Simulation summary

vdW-DF-cx gives InGaS2 [No. 187] (-2.25% uniaxial strain along [1-100]) a directionally averaged hole effective mass (harmonic mean) of 0.366 m_e.